Simulation summary

formula  symmetry  case  functional  remark  result
[Hf(C₆H₈N₃O₂)(OH)₃(H₂O)]⁰(aq)  -  capped octahedral, singlet, ligand bound by 1 amine N, 1 carboxyl O and 1 ring N, protonated at ring N; ligand, in any protonation state: L-histidinate  B3LYP-D4/C-PCM with no outer waters  -  harmonic frequency of the highest-energy normal mode 3837 cm^-1
carbon  Fd3̄m  O–vacancy complex (O_C–Va_C), net spin 0 μB at charge +2 and 1 μB at charge +1  r2SCAN meta-GGA  may be a broken-symmetry spin state; one charge would lose its carrier to a band; such barriers missed their lab check, and real ones can be far lower  classical hole trapping barrier from configuration-coordinate potential energy curves, defect charge +1 before capture 0.06 eV; non-radiative hole-capture barrier by Marcus theory, starting from charge state +1 0.06 eV
TiO₂:W,N (rutile, 1 W_Ti + 2 N_O in 16 f.u.)  -  lowest arrangement found, stress-free, space group Fmm2, the ideal rutile cell's axes a ≤ b  PBEsol on r²SCAN+rVV10 geometries  not checked against measurements  a-axis Born effective charge averaged over the Ti atoms 6.31 e; average Ti Born charge Z* parallel to b 6.31 e; average Born effective charge of Ti along the c axis 7.58 e; a-axis Born effective charge averaged over the W atoms 6.67 e; average W Born charge Z* parallel to b 6.67 e; average Born effective charge of W along the c axis 7.15 e
(0001)-oriented wurtzite AlN between shorted (111)-oriented aluminum electrodes  -  8 cation planes thick, fcc Al strained to fit the film, abrupt single-domain model, polarized from bottom to top, with one N vacancy in the layer of cation plane 2 from the bottom, one per 58 Å², neutral cell, planes counted from the interface that the polarization points away from  r²SCAN+rVV10  not checked against measurements; an electrode reconstructed  avg. cation Bader charge, cation plane no. 1 2.37 e; avg. cation Bader charge, cation plane no. 2 2.19 e; avg. cation Bader charge, cation plane no. 3 2.40 e; avg. cation Bader charge, cation plane no. 4 2.40 e; avg. cation Bader charge, cation plane no. 5 2.40 e; avg. cation Bader charge, cation plane no. 6 2.40 e
bare Mo(110)  -  ordered monolayer of the carboxylic acid C8H8O2 (R-COOH → RCOO* + ½ H2, R = benzyl), 3.58 molecules per nm², 1 per cell  rev-vdW-DF2  not checked against measurements  substrate work function before coating 4.86 eV
inward migration of atomic boron at the (110) surface of niobium  -  1.6 B atoms/nm², from its most stable site on the surface to that up to 2.15 Å deep  rev-vdW-DF2 + harmonic transition-state theory  not checked against measurements  log₁₀ rate constant (s⁻¹) at 200 °C 6.1; log₁₀ rate constant (s⁻¹) at 300 °C 7.3; log₁₀ rate constant (s⁻¹) at 400 °C 8.1
intermediate in the aqueous cleavage of the Si-Si bond of SiF3-SiH2F (a cluster model of silicon) by water  -  3 further explicit waters, in pure water, associative path; at this point: adduct  ωB97M-V/SMD//B3LYP-D4  -  WBI(Si–Si_leaving) 0.85; IAO partial charge of the central Si 1.64 e; intrinsic atomic orbital (IAO) charge of the departing silicon 0.78 e; new-bond Si–O Wiberg index 0.66
dissociation of Al(N(CH₃)₂)Cl₂* into Al(N(CH₃)₂)Cl* and Cl* on Al-terminated NiAl(100)  -  -  rev-vdW-DF2  -  Al–Cl distance in the transition state, breaking bond 3.31 angstrom; transition-state imaginary-mode wavenumber with immobile slab atoms, sign dropped 68 cm^-1; net Bader charge on the adsorbate in the activated complex -1.57 e; ZPVE correction to the forward barrier height -0.02 eV
pristine W(110)  -  band of the C-O stretch of O bonded to C and two W (one mode per cell) at the reacting site after the step Ru(dmbd)(CO)3 → Ru(dmbd)(CO)2* + CO* (dmbd = 2,3-dimethylbutadiene), 1.1 nm² cell  DFT (PBEsol)  the product may have lower forms  average length of the stretching bonds 1.374 angstrom
rhombohedral lanthanum aluminium oxide  R3̄c  N–N complex (N_O–N_O), in its lowest form at each charge  HSE06 hybrid DFT  rough, as the host's stress is far from linear; the supercell may bias an open shell's anisotropy; depends on the cell's size; not checked against measurements  ε(+4/+3) − E_VBM at ΔV/V = -1.5% (hydrostatic) 0.984 eV; ε(+4/+3) − E_VBM at ΔV/V = +1.5% (hydrostatic) 1.172 eV; (+4/+3) charge transition level above the VBM at +2% biaxial strain in the (001) plane 0.874 eV; Fermi level above EV at which the stable charge state changes between +4 and +3, for the lowest-energy defect orientation at -1% strain under uniaxial stress along [100] 0.969 eV
reaction CHCCHCHCCH₂C* + O* → CCH₂CCHCHCC* + OH* on the Ir(100) surface  -  -  harmonic transition-state theory on RPBE//rev-vdW-DF2  -  common logarithm of the rate constant of the forward reaction in s⁻¹ per site, at 200 °C and unit coverages -0.8; common logarithm of the rate constant of the forward reaction in s⁻¹ per site, at 300 °C and unit coverages 1.7; common logarithm of the rate constant of the forward reaction in s⁻¹ per site, at 400 °C and unit coverages 3.4; log₁₀(k_−1/s⁻¹), reverse step, per site with θ = 1 for each reacting adsorbate, T = 300 °C 3.9
amorphous Ga₂O₃  -  O atom (bonded to 3 Ga; 3.94 Å from the defect) at interstitial H (charge -1; as a hydroxyl; nearest metals Ga at 2.5 Å, Ga at 2.6 Å, Ga at 3.1 Å, Ga at 3.1 Å and Ga at 3.2 Å)  HSE06 on r²SCAN geometries  such values missed their lab check; a learned potential made the glass; metals trap two of the electrons; includes a lasting rearrangement of the glass  ¹⁷O NMR quadrupolar coupling parameter C_Q 5.95 MHz
protolytic elimination of HCl from SiHCl(OCH₃)₂ + CH₃OH to form SiH(OCH₃)₃ in the gas phase  -  -  ωB97X-D3(BJ)  -  entropy change of the reaction at 298 K and 1 bar -16.4 J/(mol K); ΔZPE of reaction -9.7 kJ mol⁻¹
aluminium nitride  -  S–Sc complex (S_N–Sc_Al), charge 0, spin 1/2, about Cs symmetry, nucleus: N with 4 Al at 1.87 to 1.91 Å, 5.34 Å from the atom with the most spin  HSE06 hybrid DFT  rough, as it's sensitive to the k-mesh  ¹⁴N principal hyperfine coupling constant (smallest in magnitude) 3.50 MHz; principal component of A(¹⁴N) with the second-largest magnitude 3.52 MHz; A(¹⁴N) principal value (largest in magnitude) 3.99 MHz; core spin-polarisation contribution to the ¹⁴N Fermi contact term -0.04 MHz
O-site N near the a-HfO₂/a-SiO₂ interface  -  1.3 Å into the amorphous HfO2 from interface 1, at a site bonded to 3 Hf  HISS  one site in one model; a nearby site is lower; a lower state of another sort isn't counted; includes a wider rearrangement of the stack; not converged with the cell's size; an unsure charge correction; the same calculation in HSE06 missed its lab check  disproportionation energy U_eff for 2 D^q → D^(q+1) + D^(q−1), q = +4 -0.12 eV; disproportionation energy U_eff for 2 D^q → D^(q+1) + D^(q−1), q = +3 -0.43 eV
[Te(C₆H₄O₂)(OH)₂]⁰(aq)  -  seesaw, singlet, ligand bound by 2 phenolic O; ligand, in any protonation state: catecholate  ωB97M-V/SMD//B3LYP-D4 with no outer waters  -  net atomic charge of tellurium from intrinsic atomic orbitals 2.09 e; net IAO charge of the catecholate ligand -1.11 e; average IAO charge per hydroxide ligand -0.49 e; IAO charge on the most positive H 0.416 e
baddeleyite-type hafnium(IV) oxide  -  Ca–Cu complex (Ca_Hf–Cuᵢ), charge +1, atom: O with 1 Cu at 1.82 Å, 2 Hf at 2.11 to 2.19 Å and 1 Ca at 2.32 Å, 1.8 Å from the defect  r²SCAN ΔSCF  such values missed their lab check; less sure, as charge may have moved towards the hole  oxygen 1s core-electron binding energy minus its value at the same site in the defect-free lattice 0.67 eV; O 1s core-level binding energy shift relative to the average over O sites in the perfect crystal 0.43 eV; core-hole screening component of the oxygen 1s XPS chemical shift vs. the same crystallographic site in the defect-free crystal -0.52 eV
germanium interstitial in amorphous ZrO₂  -  charge +4, mean over cells' lowest sites  r2SCAN meta-GGA  a learned potential made the glass  Bader charge of Ge 2.48 e; N↑ − N↓ 0.0 μB
vacuum-separated ZrO₂ (001) slab containing 6 cation planes and constructed from the antipolar orthorhombic structure (space group Pbca)  -  indexed on a 10.1 × 5.3 × 5.1 Å cell, bare, doped with 1 Sr for Zr and 1 O vacancy per 53 Å² cell, dopants in the middle layers  one-shot HSE06 on r²SCAN+rVV10 orbitals and geometries  not checked against measurements; the doped film is only metastable; the k-mesh can miss a band edge  higher of the two faces' vacuum levels minus the valence band edge energy 8.05 eV; ionization potential (IP) at the face with the lower vacuum level 7.76 eV; electron affinity (EA) at the higher-vacuum-level face 2.99 eV; χ (surface with lower E_vac) 2.70 eV; computed E_gap (counting any surface states) 5.06 eV
gas-phase dissociative electron capture by InCl₂(hmds) giving neutral InCl₂ and the hexamethyldisilazide anion  -  hmds: bis(trimethylsilyl)amido  r²SCAN-D4//ωB97X-D3(BJ)  not checked against measurements  0 K thermochemical limit for the reaction 0.62 eV
bare monoclinic ZrO2(-111)  -  reaction Sn(NMe2)4 → Sn(NMe2)3* + NMe2* (dissociative adsorption), 1.33 nm² cell  r²SCAN+rVV10  this method missed its lab check on barriers  forward barrier from the adsorbed state 0.37 eV; relative energy of the TS (separated reactants = 0) -2.93 eV; ΔE‡_rev 0.01 eV; overall energy barrier (largest rise from any state to a subsequent one) 0.37 eV
the reaction SiHI2* → SiI2* + H* on Si-terminated Mo3Si(110) precovered with 4.4 Cl per nm²  -  1.35 nm² cell  RPBE//rev-vdW-DF2  the clean surface's value is doubtful  transition-state energy relative to that on the clean surface, both referenced to the gas phase -0.11 eV
bare, unpassivated (100) TiN  -  surface Ti atom (bonded to H and 5 N; 0.1 Å below the adsorbate-free surface's top heavy atom; one of 2 alike) beside intact adsorbed SiH3(NMe2), coverage 0.86 per nm²  r²SCAN on r²SCAN+rVV10 geometries  -  ground-state QTAIM charge of Ti 1.82 e; final-state Bader charge of Ti, including the core-hole charge 1.44 e
AlAs (F-43m) with a substitutional zinc concentration of 1.4×10²¹ cm⁻³ (6.25% of the aluminum sublattice)  -  periodic array of neutral dopants, at the undoped r2SCAN lattice, no spin-orbit coupling  HSE06 on r²SCAN geometries  this method missed its lab check  computed shift in band-gap energy when the undoped host is given as many holes, balanced by a uniform negative background charge 0.020 eV; optical mass of the pristine host at the same hole density with compensating jellium 0.554 m_e; unscreened intraband plasma energy ħω_p of the undoped host cell charged with an equal number of holes in jellium 1.84 eV